Q: What does HSE06 give for the F$_{O}$–N$_{O}$ complex in beta-Ga$_2$O$_3$ (in its lowest form at each charge) (remark: the supercell may bias an open shell's anisotropy; its two charges lie on unlike sites or axes; not checked against measurements)?
A: The transition level above the valence band top at a hydrostatic volume change of -1.5% (+1/0) is 1.823 eV, the transition level above the valence band top at a hydrostatic volume change of +1.5% (+1/0) is 1.801 eV, the transition level above the valence band top at -2% biaxial strain in the (001) plane (+1/0) is 1.812 eV, the transition level above the valence band top at +2% biaxial strain in the (001) plane (+1/0) is 1.743 eV, the transition level above the valence band top at -1% strain under uniaxial stress along [100] (+1/0) is 1.832 eV and the transition level above the valence band top at +1% strain under uniaxial stress along [100] (+1/0) is 1.789 eV.

Task: estimate the HSE06 result for C$_{i}$ in quartz (SiO$_2$) in P3$_2$21 (net spin 1 μB at charge -1 and 0 μB at charge -2) (remark: such energies were too low in their lab check).
Answer: vertical photoionization energy (electron release from charge -2) 2.30 eV and vertical emission energy if radiative (hole capture at charge -2) 5.52 eV

Task: estimate the scalar-relativistic Hartree-Fock result for the Zr + Au system (two neutral atoms in free space) (lowest electronic state found, relative to the separate atoms) (remark: not checked against measurements).
Answer: interaction energy (0.8 Å apart) 687.3 eV, interaction energy (0.9 Å apart) 415.0 eV, interaction energy (1 Å apart) 255.8 eV, interaction energy (1.1 Å apart) 160.4 eV, interaction energy (1.2 Å apart) 102.4 eV and interaction energy (1.3 Å apart) 66.24 eV

Q: What does PBEsol + Boltzmann transport with a constant mean free path give for BaAs$_3$ in C2/m (r2SCAN structure, axes c < b < a) (remark: the same calculation in r2SCAN missed its lab check; without dispersion, so weakly bound layers or chains may lie too far apart; it has a gap, or nearly one, in some functional, so may be no metal; so anisotropic that a polycrystal's value can lie far from the mean)?
A: The ordinary weak-field Hall coefficient at 295 K (negative if electron-like) (averaged over directions) is -35.2 ×10⁻¹⁰ m³/C.

Q: What does transition-state theory on optB88-vdW//r²SCAN+rVV10 give for the reaction O-H* + MoO2Br2 → O-MoO2Br* + HBr at a full inhibitor layer of aniline (bound by aniline + OH* → C6H6N* + H2O; 4.5 per nm²), less one molecule per cell, on amorphous Al$_2$O$_3$ surface bearing 7.2 OH groups per nm² (1.11 nm² cell, gas at 10 Pa) (remark: not checked against measurements; from a constrained structure, not a true saddle; one patch of a glass that a learned potential made; the products lie above the transition state; the slab has a lower form; with estimated vibrations)?
A: The log10 of the net rate per site in s⁻¹, ignoring competing reactions (250 °C) is -4.7, the log10 of the net rate per site in s⁻¹, ignoring competing reactions (400 °C) is -3.8 and the log10 of the net rate per site in s⁻¹, ignoring competing reactions (550 °C) is -3.2.

Task: estimate the r²SCAN ΔSCF on r²SCAN+rVV10 geometries result for a Cl atom (bonded to Sn of the surface) of the adsorbed product of the step HfCl4 → HfCl3* + Cl* on bare (110) surface of rutile SnO$_2$ (coverage 0.78 per nm²) (remark: its lab check passed, but had no case like this; the product may have lower forms).
Answer: core-level Cl 2p3/2 binding energy (from the vacuum level of the adsorbate-free surface, calibrated to one measured line) 204.20 eV

Task: estimate the harmonic transition-state theory on optB88-vdW//rev-vdW-DF2 result for the HI(a) → H(a) + I(a) dissociation step on the Co/Si-terminated CoSi(100) facet (remark: the same calculation in rev-vdW-DF2 missed its lab check on barriers; the saddle is mainly another motion than the bond's breaking).
Answer: log10 of the forward rate constant in s⁻¹ (200 °C) 11.7, log10 of the forward rate constant in s⁻¹ (300 °C) 11.7, log10 of the forward rate constant in s⁻¹ (400 °C) 11.8, log10 of the backward rate constant in s⁻¹ (300 °C, per site at unit coverages) 3.3 and log10 of the reaction probability per collision from the gas (300 °C) 0.0

Q: What does ωB97M-V//r²SCAN+rVV10 give for EtOH adsorbed on bare β-Si3N4(0001) (coverage 0.67 per nm², intact) (remark: not checked against measurements; the surface is metastable, as it has a lower form; at best metastable, as a reacted form is lower in r2SCAN+rVV10)?
A: The adsorption energy (negative if bound) is -0.52 eV.